DFT results

Compound; Case; Method; Remark; Result
elementary step Si₃H₈* → SiH₃SiHSiH₃* + H* on the Si termination of tetragonal MoSi₂(112) at 14.5 nm⁻² F precoverage; 1.24 nm² cell; optB88-vdW//rev-vdW-DF2; "the same calculation in rev-vdW-DF2 missed its lab check on clean surfaces' barriers; the surface itself rearranges; the layer rearranges into a lower form than its reference; the layer has a lower arrangement that the search missed; counts from the reactant's rearranged layer; may include a further rebuilding of the surface"; activation barrier relative to the adsorbed reactant 1.29 eV
splitting of adsorbed cyclo[CH(SiI)CHCHCHCH] into adsorbed Cp and adsorbed SiI on the Co/Si-terminated (110) facet of CoSi₂; -; RPBE//rev-vdW-DF2; -; activation barrier relative to the adsorbed reactant 0.54 eV
reaction Ni(iPr-dad)* → Ni(CH3CH(CH3)NCHCHNC(CH3)CH3)* + H* on Ni/Si-terminated NiSi(010) (axes b < a < c); iPr-dad: 1,4-diisopropyl-1,4-diazabutadiene; optB88-vdW//rev-vdW-DF2; "the same calculation in rev-vdW-DF2 missed its lab check; the surface itself rearranges"; activation barrier relative to the adsorbed reactant 0.61 eV
SiCl₄* → SiCl₃* + Cl* on a CoSi(100) slab (Co/Si-terminated) with a preadsorbed Cp coverage of 1.9 nm⁻²; 1.56 nm² cell; rev-vdW-DF2; "this method missed its lab check on clean surfaces' barriers; DFT didn't follow the whole path"; activation barrier relative to the adsorbed reactant 0.36 eV
reaction Ru(Me-amd)2(CO)2* → Ru(Me-amd)2(CO)* + CO* on Ru(10-15) precovered with 5.9 CH3 per nm²; 1.69 nm² cell, Me-amd: N,N'-dimethylacetamidinate; RPBE//rev-vdW-DF2; "the layer rearranges into a higher form than its reference, and a lower one may exist; the saddle has no imaginary mode on a rigid slab; the search may have missed a lower arrangement of the layer; the reactant is unbound in this method, so this means little"; activation barrier relative to the adsorbed reactant 0.46 eV
cleavage of NiCl₂* into NiCl* + Cl* on a δ-Ni₂Si(100) slab (cell axes b < a < c) terminated by Ni and pre-covered by 11.5 H per nm²; 1.05 nm² cell; RPBE//rev-vdW-DF2; -; "activation barrier relative to the adsorbed reactant 0.32 eV; ETS − E(gas-phase reactant) -1.12 eV; ΔETS relative to the clean surface (gas-phase reference for both) 1.40 eV"
Al(C₂H₅)₃(a) → Al(C₂H₅)₂(a) + C₂H₅(a), RuAl(110), Al/Ru termination; -; RPBE//rev-vdW-DF2; -; "activation barrier relative to the adsorbed reactant 0.31 eV; ETS − E(gas-phase reactant) -0.25 eV"
the reaction CO2* → CO* + O* on Ir(211) precovered with 7.3 CO per nm²; 1.09 nm² cell; r²SCAN+rVV10//rev-vdW-DF2; "the same calculation in rev-vdW-DF2 missed its lab check on clean surfaces' barriers; the layer rearranges into a lower form than its reference; the layer has a lower arrangement that the search missed; the barrier may be too high, as the path starts above the reactants' lowest state; counts from the reactant's rearranged layer"; activation barrier relative to the adsorbed reactant 1.03 eV
the reaction RhCl(CO)2* → Rh(CO)2* + Cl* on Si-terminated MnP-type RhSi(011) (axes b < a < c) precovered with 7.6 I per nm²; 1.58 nm² cell; RPBE//rev-vdW-DF2; the saddle is mainly another motion than the bond's breaking; activation barrier relative to the adsorbed reactant 1.49 eV
reaction Pt(CH2CHCH2)2* → Pt(CH2CHCH2)(CH2CHCH)* + H* on Si-terminated PtSi(011) (axes b < a < c) precovered with 3.8 CH3 per nm²; 1.58 nm² cell; r²SCAN+rVV10//rev-vdW-DF2; "the same calculation in rev-vdW-DF2 missed its lab check on clean surfaces' barriers; the layer rearranges into a higher form than its reference, and a lower one may exist; the barrier may be too high, as the path starts above the reactants' lowest state; the barrier may be too low, as DFT didn't follow the whole path"; activation barrier relative to the adsorbed reactant 1.43 eV
reaction Al(C2H5)2(dmap)* → Al(C2H5)(dmap)* + C2H5* on Al/Cu-terminated η2-CuAl(001) (axes b < c < a); dmap: 1-dimethylamino-2-propoxide; optB88-vdW//rev-vdW-DF2; "the same calculation in rev-vdW-DF2 missed its lab check; the barrier may be too low, as DFT didn't follow the whole path; the barrier may be far too high, as the path may not begin at the reactant's lowest pose"; "activation barrier relative to the adsorbed reactant 0.48 eV; ETS − E(gas-phase reactant) -1.75 eV"
reaction Mo(CH2CHCH2)Cp(CO)2* → Mo(CH2CHCH2)Cp(CO)* + CO* on Mo(110) precovered with 9.1 NH per nm²; 1.75 nm² cell; optB88-vdW//rev-vdW-DF2; "the same calculation in rev-vdW-DF2 missed its lab check on clean surfaces' barriers; the layer has a lower arrangement that the search missed"; "activation barrier relative to the adsorbed reactant 1.09 eV; ETS − E(gas-phase reactant) -1.61 eV; ΔETS relative to the clean surface (gas-phase reference for both) 2.90 eV"
OCCHCO* fragmentation step giving CHCO* + CO* on an Rh(100) slab; -; optB88-vdW//rev-vdW-DF2; the same calculation in rev-vdW-DF2 missed its lab check; activation barrier relative to the adsorbed reactant 0.26 eV
reaction Al(CH3)* → Al* + CH3* on Al-terminated γ-TiAl(110) precovered with 11.0 C per nm²; 1.37 nm² cell; rev-vdW-DF2; "this method missed its lab check on clean surfaces' barriers; the surface itself rearranges; the layer rearranges into a lower form than its reference; the layer has a lower arrangement that the search missed; the saddle has no imaginary mode on a rigid slab; counts from the reactant's rearranged layer; may include a further rebuilding of the surface"; activation barrier relative to the adsorbed reactant 1.09 eV
H-loss step SiHN(CH₃)₂* → SiN(CH₃)₂* + H* on the ScSi(010) slab (Sc/Si-terminated, bulk cell edges c < a < b); -; RPBE//rev-vdW-DF2; -; activation barrier relative to the adsorbed reactant 0.44 eV
H elimination from adsorbed CH₄ to adsorbed CH₃ on Si-terminated Mo₃Si(110) already carrying 7.4 CH₃/nm²; 1.35 nm² cell; RPBE//rev-vdW-DF2; "the layer has a lower arrangement that the search missed; the barrier may be too high, as the path starts above the reactants' lowest state; the layer rearranges into a higher form than its reference, and a lower one may exist"; "activation barrier relative to the adsorbed reactant 2.06 eV; ETS − E(gas-phase reactant) 2.11 eV; ΔETS relative to the clean surface (gas-phase reference for both) 0.72 eV"
the reaction CH3CH(CH3)NH2* → CH3CH(CH3)NH* + H* on Al/Cu-terminated θ-CuAl2(101); -; r²SCAN+rVV10//rev-vdW-DF2; the same calculation in rev-vdW-DF2 missed its lab check; "activation barrier relative to the adsorbed reactant 1.16 eV; ETS − E(gas-phase reactant) -0.20 eV"
HCN* → CN* + H* on D0₂₃-ZrAl₃(110), Al-terminated; -; optB88-vdW//rev-vdW-DF2; the same calculation in rev-vdW-DF2 missed its lab check; "activation barrier relative to the adsorbed reactant 1.07 eV; ETS − E(gas-phase reactant) -0.79 eV"
the reaction AlI3* → AlI2* + I* on Al-terminated Al3Ta(110) precovered with 8.6 CH3O per nm²; 1.4 nm² cell; optB88-vdW//rev-vdW-DF2; "the same calculation in rev-vdW-DF2 missed its lab check on clean surfaces' barriers; an adsorbed state may be short-lived; the layer has a lower arrangement that the search missed; the surface itself rearranges; only an estimate, as no saddle converged"; activation barrier relative to the adsorbed reactant 0.64 eV
Hf(HF)NF(a) → HfNF(a) + HF(a), HfN(100), Hf/N termination; -; rev-vdW-DF2; "this method missed its lab check; freeing the products takes more than this barrier; a reactant or product has no intact minimum"; activation barrier relative to the adsorbed reactant 0.36 eV
reaction AlH3(N(CH3)3)* → AlH2(N(CH3)3)* + H* on Al/Ir-terminated IrAl(110) precovered with 9.8 F per nm²; 1.02 nm² cell; RPBE//rev-vdW-DF2; "the surface itself rearranges; a bond is so stretched that an adsorbate may be little more than its pieces; the layer rearranges into a lower form than its reference; it may split as it lands; the layer has a lower arrangement that the search missed; counts from the reactant's rearranged layer; the top may be too high, as its layer is in a higher form than the reactant's; the search may have missed a lower arrangement of the layer; may include a further rebuilding of the surface"; activation barrier relative to the adsorbed reactant 0.39 eV
Al(C₂H₅)F* → AlF* + C₂H₅* on Al-terminated NiAl(100); -; optB88-vdW//rev-vdW-DF2; the same calculation in rev-vdW-DF2 missed its lab check; activation barrier relative to the adsorbed reactant 0.47 eV
SiH₃N(CH₃)₂* → SiH₂N(CH₃)₂* + H* on Ru/Si-terminated CsCl-type RuSi(110) with 14.4 Si/nm² preadsorbed; 0.97 nm² cell; optB88-vdW//rev-vdW-DF2; "the same calculation in rev-vdW-DF2 missed its lab check on clean surfaces' barriers; the surface itself rearranges"; "activation barrier relative to the adsorbed reactant 0.87 eV; ETS − E(gas-phase reactant) 0.13 eV"
the reaction CHCCHC* → CCHCC* + H* on Si-terminated HfSi(210) (axes b < c < a); -; optB88-vdW//rev-vdW-DF2; the same calculation in rev-vdW-DF2 missed its lab check; activation barrier relative to the adsorbed reactant 1.18 eV